First-principles data

N diffusion along the Σ19 (116)[1-10] symmetric tilt grain boundary in bcc Mo was studied in DFT (PBEsol) (remark: the same calculation in r2SCAN missed its lab check), where its activation energy including any defect formation (along [1-10]) equals 0.83 eV, its activation energy including any defect formation (along [33-1]) equals 2.65 eV, its activation energy in the easiest direction minus the bulk's equals 0.03 eV and its activation energy in the easiest direction minus the bulk's, plus the segregation energy equals -2.08 eV.

Within RPBE, S diffusion along the Σ9 (114)[1-10] symmetric tilt grain boundary in fcc Cu (remark: the same calculation in r2SCAN missed its lab check) is found to have an activation energy including any defect formation (along [1-10]) of 0.94 eV, an activation energy including any defect formation (along [22-1]) of 1.16 eV, an activation energy in the easiest direction minus the bulk's of -0.34 eV and an activation energy in the easiest direction minus the bulk's, plus the segregation energy of -0.75 eV.